formula & theory & remark & result \\
\hline
the reaction MoO(C6H6)* → Mo(C6H6)* + O* on Mo(111) & rev-vdW-DF2 & - & Mo-O bond length in the transition state (breaking bond) 3.56 Å; magnitude of the imaginary frequency at the transition state in the rigid-slab approximation 101 cm⁻¹; Bader charge on the adsorbate in the transition state (net) -1.69 e; ZPE correction to the forward barrier -0.03 eV \\
elementary step Mo(OH)N* + H* → MoN* + H$_{2}$O* on β-Mo$_{2}$N(001) with mixed Mo/N termination & rev-vdW-DF2 & the program warned about an electronic state; the saddle is only one stage's, and another may be higher; DFT didn't follow the whole path & Mo-O bond length in the transition state (breaking bond) 3.70 Å; O-H bond length in the transition state (forming bond) 1.00 Å; magnitude of the imaginary frequency at the transition state in the rigid-slab approximation 90 cm⁻¹; Bader charge on the adsorbate in the transition state (net) -0.55 e; ZPE correction to the forward barrier 0.12 eV \\